We ran HSE06-D3(BJ)//r²SCAN+rVV10 on the etch step (*N)3SiF + HCl(g) → (*N)2SiClF + *NH (HCl breaking the Si-N back bond) on NH2/NH-terminated a-Si3N4 (4.3 NH2 nm⁻², 4.3 NH nm⁻²) (attack on the 1.74 Å bond of the Si with pre-reaction bonds to F (1.61 Å) and N (1.74, 1.74, 1.75 Å), in a cell of 1.16 nm²) (remark: not checked against measurements; its edge-sharing tetrahedra may be unusually reactive; one patch of a glass that a learned potential made; one site of one small amorphous model; the surface is metastable, as it has a lower form) and found that its energy of the product state with respect to the non-interacting reactants is -0.50 eV.
When the reaction Sc(N(CH3)2)2* → Sc(N(CH3)2)* + N(CH3)2* on Sc/Si-terminated ScSi(010) (axes c < a < b) is calculated with optB88-vdW//rev-vdW-DF2 (remark: this method puts whole depositions too far uphill), the reaction energy with each species adsorbed separately is 0.93 eV.
When the reaction O-H* + BCl3 → O-BCl2* + HCl (first ligand exchange) on hydroxylated monoclinic HfO2 (-111) with terminal OH, bridging OH and H2O densities of 2.3, 2.3 and 2.3 nm⁻² respectively (cell area 1.31 nm²) is calculated with rev-vdW-DF2//r²SCAN+rVV10 (remark: not checked against measurements), the E(separated products) − E(separated reactants) at the best site found is -1.50 eV.
When the reaction MoH2(cyclo[CCHCHCHCH])(Cp)* → MoH2(Cp)* + cyclo[CCHCHCHCH]* on Mo/Si-terminated tetragonal MoSi2(110) is calculated with RPBE//rev-vdW-DF2 (remark: this method puts whole depositions too far uphill; an adsorbate's ring lies on the surface, and has nearly left its metal), the reaction energy with each species adsorbed separately is 0.51 eV.
When SiHCl3(ads) → SiHCl2(ads) + Cl(ads) on Mo3Si(110) (Si termination, Br precoverage 7.4 nm⁻²) (supercell area of 1.35 nm²) is calculated with rev-vdW-DF2 (remark: not checked against measurements; an adsorbed state may be short-lived), the reaction energy with each species adsorbed separately is 1.71 eV.
We ran rev-vdW-DF2 on Mo(PF3)5* → Mo(PF3)4* + PF3* on the Mo/N-terminated β-Mo2N(001) surface (remark: this method puts whole depositions too far uphill) and found that its reaction energy with each species adsorbed separately is -1.33 eV.
When SiH2F2(ads) → SiHF2(ads) + H(ads) on Si-terminated Mo5Si3(110) is calculated with rev-vdW-DF2 (remark: not checked against measurements), the reaction energy with each species adsorbed separately is -0.68 eV.
When hydrogen loss from adsorbed CH3C(CH2)NC(CH2)NCH(CH2)CH2 (CH3C(CH2)NC(CH2)NCH(CH2)CH2* → CH2CH(CH2)NC(CH2)NC(CH2)CH2* + H*) on the Ni/Si-terminated NiSi(010) slab with bulk axes b < a < c is calculated with r²SCAN+rVV10//rev-vdW-DF2 (remark: not checked against measurements), the reaction energy with each species adsorbed separately is -0.32 eV.
When the ligand transfer Cl* + Si(CH3)3(NMe2) → NMe2* + SiCl(CH3)3, which hands NMe2 to a top Cu atom (originally bonded to 3 Cl) on CuCl(110) (1.60 nm² cell) is calculated with HSE06-D3(BJ)//r²SCAN+rVV10 (remark: not checked against measurements; other bonds change too; the product has a lower form; the whole slab distorted, so it may not be the real surface), the ΔEr from isolated reactants to desorbed products is 2.50 eV and the desorption energy of the product molecule is 1.18 eV.
We ran RPBE//rev-vdW-DF2 on the reaction Al(acac)Cl* → Al(acac)* + Cl* on Al-terminated Ni2Al3(10-11) (acac: acetylacetonate) (remark: this method puts whole depositions too far uphill) and found that its reaction energy with each species adsorbed separately is 0.35 eV.
We ran r²SCAN+rVV10//rev-vdW-DF2 on the reaction Hf(CH3O)(MeCp)2(NH)* → Hf(MeCp)2(NH)* + CH3O* on Hf/N-terminated HfN(100) (remark: this method puts whole depositions too far uphill; an adsorbate's ring lies on the surface, and has nearly left its metal) and found that its reaction energy with each species adsorbed separately is -0.34 eV.
When COOH(a) → CO2(a) + H(a) on the Ir(100) facet is calculated with r²SCAN+rVV10//rev-vdW-DF2 (remark: not checked against measurements), the reaction energy with each species adsorbed separately is 0.10 eV.
When the reaction O-H* + O-Zr(NEtMe)3* → (O)2Zr(NEtMe)2* + HNEtMe (later ligand exchange; following O-H* + Zr(NEtMe)4 → O-Zr(NEtMe)3* + HNEtMe; the grafted Zr is bonded to one O and one OH of the surface) on hydroxyl-terminated hexagonal La2O3(0001) with a surface OH density of 10.0 nm⁻² (1.20 nm² supercell) is calculated with rev-vdW-DF2//r²SCAN+rVV10 (remark: not checked against measurements), the reaction energy ΔEr to the isolated products is 0.20 eV, the reaction energy to separated products at the most favourable site found is 0.11 eV, the energy change of reaction up to the adsorbed products is -0.48 eV and the desorption energy E_des (gaseous product) is 0.68 eV.
We ran r²SCAN+rVV10//rev-vdW-DF2 on the reaction Al(CH3)3* → Al(CH3)2* + CH3* on Al-terminated θ-CuAl2(001) precovered with 3.8 (Cp) per nm² (supercell area of 1.83 nm²) (remark: this method puts whole depositions too far uphill; the surface itself rearranges; an adsorbed state may be short-lived; the search may have missed a lower arrangement of the layer) and found that its reaction energy with each species adsorbed separately is 1.15 eV.
When the surface reaction Co(tmeda)Cl2(a) + Zn(a) → Co(tmeda)Cl(a) + ZnCl(a) on a Co(0001) slab (tmeda: tetramethylethylenediamine) is calculated with rev-vdW-DF2 (remark: this method puts whole depositions too far uphill; a bond is so stretched that an adsorbate may be little more than its pieces; a pose with a barely broken bond is lower), the reaction energy with each species adsorbed separately is 0.25 eV.
When the conversion of surface-bound Al(CH3)3Cl and NiCl into surface-bound Al(CH3)2Cl and Ni(CH3)Cl on Ni(111) is calculated with RPBE//rev-vdW-DF2 (remark: this method puts whole depositions too far uphill; a bond is so stretched that an adsorbate may be little more than its pieces; a pose with a barely broken bond is lower), the reaction energy with each species adsorbed separately is -0.56 eV.